Calculated properties

r²SCAN ΔSCF on r²SCAN+rVV10 geometries predicts that a C atom (bonded to 2 H and 2 C; C-C 1.52 to 1.54 Å) of intact adsorbed (benzene)(1,3-cyclohexadiene)ruthenium on amorphous SiO₂ after drying, with 1.4 free OH/nm² and exposed, strained Si centers (coverage 0.69 per nm²) (remark: not checked against measurements; one small patch, and a learned potential made the glass; the surface is metastable, as it has a lower form) has a core-level C 1s binding-energy shift (relative to C bonded to 2 H and 2 C in gaseous Ru(C6H6)(chd)) of 1.10 eV, an initial-state part of the C 1s shift (relative to C bonded to 2 H and 2 C in gaseous Ru(C6H6)(chd)) of 1.79 eV and a final-state (screening) part of the C 1s shift (relative to C bonded to 2 H and 2 C in gaseous Ru(C6H6)(chd)) of -0.69 eV.
r²SCAN ΔSCF on r²SCAN+rVV10 geometries predicts that a C atom (bonded to 2 H, and to 3 Mo of the surface) of intact adsorbed CH2 on uncovered (110) face of molybdenum (coverage 0.89 per nm²) (remark: not checked against measurements) has a XPS chemical shift of C 1s vs. C bonded to 4 H in CH₄(g) (adsorbate-free surface work function added) of -2.86 eV, a carbon 1s chemical shift (initial-state part, relative to carbon bonded to 4 H in CH₄ vapour, after adding the work function of the surface without adsorbates) of 1.89 eV and a final-state (FS) term of the C 1s CLS (ref. C bound to 4 H in CH₄ gas, adsorbate-free surface WF added) of -4.75 eV.
r²SCAN ΔSCF on r²SCAN+rVV10 geometries gives a C atom (in C2H5Zn; bonded to 3 H and C) of the adsorbed product of the step ZnEt2 → ZnEt* + Et* on bare Pt(111) (coverage 0.94 per nm²) (remark: not checked against measurements; the program warned about the relaxation's electronic state; the product may have lower forms) a C 1s core-level shift vs. C bonded to 3 H and C in gaseous DEZ (adsorbate-free surface work function added) of -0.92 eV, an initial-state part of the C 1s shift (relative to C bonded to 3 H and C in gaseous ZnEt2, after adding the adsorbate-free surface's work function) of 0.91 eV and a final-state (screening) part of the C 1s shift (relative to C bonded to 3 H and C in gaseous ZnEt2, after adding the adsorbate-free surface's work function) of -1.83 eV.
r²SCAN ΔSCF on r²SCAN+rVV10 geometries gives a C atom (bonded to 3 H and N; C-N 1.44 Å; one of 7 alike) of intact adsorbed Sn(NMe2)4 on bare, unpassivated (1̄11) surface of the monoclinic polymorph of HfO₂ (coverage 0.76 per nm²) (remark: not checked against measurements) a C 1s BE shift vs. C bonded to 3 H and N in Sn(NMe2)4(g) of -0.79 eV, an initial-state contribution to the C 1s core-level shift relative to C bonded to 3 H and N in gas-phase Sn(NMe2)4 of 0.35 eV and a final-state (screening) part of the C 1s shift relative to C bonded to 3 H and N in gaseous Sn(NMe2)4 of -1.14 eV.
r²SCAN ΔSCF gives Nb_Zr–C_O in monoclinic ZrO₂ (space group No. 14) (charge -1, on the O site with 4 Zr at 2.15 to 2.27 Å, atom: C with 1 Nb at 1.93 Å and 3 Zr at 2.20 to 2.28 Å, part of the defect) (remark: such values missed their lab check; less sure, as charge may have moved towards the hole) a C 1s core-level binding energy shift relative to interstitial C in charge state +4 of -11.21 eV and a C 1s XPS shift due to final-state effects (referenced to interstitial carbon in the +4 charge state) of -1.62 eV.
r²SCAN ΔSCF on r²SCAN+rVV10 geometries predicts that a C atom (bonded to 3 H and Si; one of 3 alike) of intact adsorbed SiMe3(NMe2) on bare β-Ga2O3(010) (coverage 0.73 per nm²) (remark: not checked against measurements; the surface is metastable, as it has a lower form) has a XPS chemical shift of C 1s with respect to C bonded to 3 H and one Si in gaseous (dimethylamino)trimethylsilane of 0.43 eV, an initial-state component of the C 1s chemical shift with respect to C with one Si and 3 H neighbours in N,N-dimethyltrimethylsilylamine vapour of 1.59 eV and a final-state term of ΔEB(C 1s) relative to C bonded to 3 H and Si in gaseous (CH3)3SiN(CH3)2 of -1.16 eV.
PBEsol ΔSCF on r²SCAN+rVV10 geometries predicts that a C atom (bonded to 3 H and C; one of 4 alike) of intact adsorbed Zr(NEtMe)4 on distorted form of the adsorbate-free c-TaN(100) surface (coverage 0.65 per nm²) (remark: not checked against measurements; the thin slab distorts; the surface is metastable, as it has a lower form; the slab is probably too thin, so it may be 0.4 eV off; the hole is probably overscreened in this small cell; a charge-transfer final state, so the main line may lie higher) has a core-level C 1s binding-energy shift (relative to C bonded to 3 H and C in gaseous Zr(NEtMe)4, after adding the adsorbate-free surface's work function) of -0.28 eV.
PBEsol ΔSCF on r²SCAN+rVV10 geometries predicts that a C atom (bonded to H and 2 C; one of 5 alike) of intact adsorbed aniline on uncovered (111) face of copper (coverage 1.14 per nm²) (remark: not checked against measurements) has a core-level C 1s binding-energy shift (relative to C bonded to H and 2 C in gaseous aniline, a mean over 5 such atoms, after adding the adsorbate-free surface's work function) of -0.49 eV.
HSE06 ΔSCF on r²SCAN+rVV10 geometries predicts that a C atom (in C9H24N3Zr; bonded to 3 H and N; one of 3 alike) of the adsorbed product of the step N-H* + Zr(NEtMe)4 → N-Zr(NEtMe)3* + HNEtMe on β-Si₃N₄(0001) termination carrying 6.0 NH₂ + 6.0 NH per nm² (coverage 0.67 per nm²) (remark: not checked against measurements; the product may have lower forms) has a carbon 1s core-level binding-energy shift relative to gas-phase TEMAZ C bonded to 3 H and N, averaged over 4 atoms of -1.62 eV.
PBEsol ΔSCF on r²SCAN+rVV10 geometries gives a C atom (in C2H5Zn; bonded to 3 H and C) of the adsorbed product of the step O-H* + ZnEt2 → O-ZnEt* + C2H6 on (111) surface of TiN with a full oxygen overlayer where the next nitrogen layer would lie and hydrogen on every third oxygen atom (coverage 1.08 per nm²) (remark: not checked against measurements; an idealized termination; the product may have lower forms; the hole is probably overscreened in this small cell) a C 1s core-level shift vs. C bonded to 3 H and C in gaseous DEZ (adsorbate-free surface work function added) of -1.25 eV.
RPBE ΔSCF on r²SCAN+rVV10 geometries gives a C atom (in C4H9S; bonded to 2 H and 2 C; one of 2 alike) of reacted BuSH (split into C4H9S (on Si) and H (on Si)) on bare NiSi(010), in the setting Pnma, whose b is the shortest axis (coverage 0.89 per nm²) (remark: not checked against measurements; the thin slab distorts; the surface is metastable, as it has a lower form; other products may be lower; the hole is probably overscreened in this small cell) a core-level C 1s binding-energy shift (relative to C bonded to 2 H and 2 C in gaseous BuSH, the higher in binding energy of 2 such, after adding the adsorbate-free surface's work function) of -1.04 eV.
HSE06 ΔSCF on r²SCAN+rVV10 geometries gives a C atom (bonded to 3 H and N; one of 6 alike) of intact adsorbed ZrCp(NMe2)3 on bare a-InGaZnO₄ (coverage 0.86 per nm²) (remark: not checked against measurements; one small patch, and a learned potential made the glass; at best metastable, as a reacted form is lower) a carbon 1s binding energy minus that of carbon bonded to 3 hydrogen atoms and one nitrogen atom in gaseous ZrCp(NMe2)3 of 0.28 eV.
r²SCAN ΔSCF gives Sn_Ga–C_As in GaAs (charge 0, atom: C with 3 Ga at 2.06 Å and 1 Sn at 2.21 Å, part of the defect) (remark: such values missed their lab check; one k-point can split like atoms by about 0.3 eV) a ΔEB(C 1s) relative to C_As (q = -1) of 0.50 eV, an initial-state component of the C 1s XPS chemical shift, referenced to carbon substituting for arsenic in the -1 charge state of 0.55 eV and a final-state screening term in ΔEB(C 1s) relative to C_As(q = -1) of -0.05 eV.
PBEsol ΔSCF on r²SCAN+rVV10 geometries predicts that a C atom (in C4H10AlO; bonded to 3 H and C; one of 2 alike) of the adsorbed product of the step O-AlEt2* + H2O2 → O-AlEt(OEt)* + H2O (earlier: AlEt3 monomer binds at O-H and loses Et as C2H6) on hydroxylated (0001) surface of α-Al₂O₃ with a bridging OH density of 15.3 nm⁻² (coverage 0.73 per nm²) (remark: not checked against measurements; the product may have lower forms) has a ΔEB(C 1s) relative to C bound to 3 H and C in the free Al(C2H5)3 molecule of -1.54 eV.
r²SCAN ΔSCF on r²SCAN+rVV10 geometries gives a C atom (in C2H6N; bonded to 3 H and N, and to La of the surface; C-N 1.45 Å, C-surface La 3.11 Å) of the adsorbed product of the step Hf(NMe2)4 → Hf(NMe2)3* + NMe2* on bare hexagonal La2O3(0001) (coverage 0.83 per nm²) (remark: not checked against measurements; the product may have lower forms; a little less sure, as it converged slowly) a C 1s CLS referenced to C bonded to 3 H and N in free Hf(NMe2)4, average of 8 like atoms of -0.62 eV and a ΔEFS(C 1s) vs. ⟨C(3 H, N)⟩ over 8 atoms in Hf(NMe2)4(g) of -1.32 eV.
r²SCAN ΔSCF on r²SCAN+rVV10 geometries gives a C atom (bonded to 3 H and C) of intact adsorbed EtOH on hydroxylated anatase TiO₂(001) surface (4.7 terminal OH/nm²) (coverage 0.78 per nm²) (remark: not checked against measurements; the real surface's full reconstruction is left out) a C 1s core-level shift relative to C bonded to 3 H and C in gas-phase EtOH of -0.25 eV, an initial-state part of the C 1s shift (relative to C bonded to 3 H and C in gaseous EtOH) of 1.00 eV and a final-state (screening) part of the C 1s shift (relative to C bonded to 3 H and C in gaseous EtOH) of -1.25 eV.
all-electron r²SCAN ΔSCF on r²SCAN+rVV10 geometries gives a C atom (bonded to 2 H, N and C) of gaseous ethyldimethylamine (NEtMe2) (isolated molecule) a C 1s core-level shift with respect to C bound to 4 H atoms in gaseous CH₄ of 0.36 eV.
RPBE ΔSCF on r²SCAN+rVV10 geometries gives a C atom (in C8H20N2Si; bonded to N and 3 C; C-N 1.51 Å, C-C 1.52 to 1.53 Å) of reacted SiH2(NHtBu)2 (split into C8H20N2Si (on Ir) and 2 × H (on Ir)) on uncovered (111) face of iridium (coverage 0.63 per nm²) (remark: not checked against measurements; other products may be lower) a core-level C 1s binding-energy shift (relative to C bonded to N and 3 C in gaseous SiH2(NHtBu)2, after adding the adsorbate-free surface's work function) of -0.24 eV.
HSE06 ΔSCF on r²SCAN+rVV10 geometries predicts that a C atom (bonded to N and 3 C; C-N 1.48 Å, C-C 1.52 to 1.53 Å) of intact adsorbed SiH2(NHtBu)2 on bare Si(100), with buckled dimers (p(2×2)) (coverage 0.42 per nm²) (remark: not checked against measurements; at best metastable, as a reacted form is lower) has a core-level C 1s binding-energy shift (relative to C bonded to N and 3 C in gaseous SiH2(NHtBu)2) of -0.08 eV.
PBEsol ΔSCF on HSE06 geometries predicts that a C atom (bonded to 1 N at 1.58 Å and 3 Si at 1.90 to 2.04 Å; bonded to the added N; 1.3 Å into the 4H-SiC from the interface at the Si face (0001) of 4H-SiC) at a Si dangling bond (backed by three C) with N in place of the Si (charge 0; 1.1 Å into the 4H-SiC from the interface at the Si face (0001) of 4H-SiC) in a stack of SiO₂ on polar 4H-SiC surfaces (remark: atoms' shifts narrowly missed their lab check; one small model of the interface) has a C 1s BE shift vs. the same atom without the defect of 1.35 eV, a ΔEB^initial(C 1s) vs. the same atom without the defect of 1.52 eV and a final-state relaxation contribution to the C 1s BE shift vs. the same atom with no defect of -0.17 eV.
r²SCAN ΔSCF on r²SCAN+rVV10 geometries predicts that a C atom (bonded to H and 2 C, and to W of the surface) of intact adsorbed Ru(EtCp)2 on uncovered (110) face of tungsten (coverage 0.88 per nm²) (remark: not checked against measurements; partly dissociated, with a bond stretched by over 18%) has an EB(C 1s) + Φ(adsorbate-free surface) − EB(C 1s of C bonded to H, 2 C and Ru in gaseous Ru(EtCp)2, heavy neighbors at 1.43, 1.43 and 2.18 Å) of -1.16 eV and a final-state (screening) part of the C 1s shift (relative to C bonded to H, 2 C and Ru in gaseous Ru(EtCp)2, 1.43, 1.43 and 2.18 Å from its heavy neighbours, after adding the adsorbate-free surface's work function) of -2.53 eV.
r²SCAN ΔSCF on r²SCAN+rVV10 geometries gives a C atom (in CH3AlCl; bonded to 3 H and Al) of reacted AlMe2Cl (split into CH3AlCl2 (with Cl from the slab, on Cl) and CH3 (on Si)) on Si₀.₅Ge₀.₅(100)-(2×1) slab whose dimer atoms each carry one Cl (coverage 0.82 per nm²) (remark: not checked against measurements; one random arrangement of the alloy; other products may be lower) a C 1s photoelectron binding-energy shift ΔEb, taking C bonded to 3 H and Al in gaseous AlCl(CH3)2 as zero of -1.26 eV, an initial-state contribution to the C 1s core-level shift relative to C bonded to 3 H and Al in gaseous AlMe2Cl of 0.08 eV and a final-state (screening) contribution to the C 1s core-level shift relative to C bonded to 3 H and Al in gaseous AlMe2Cl of -1.34 eV.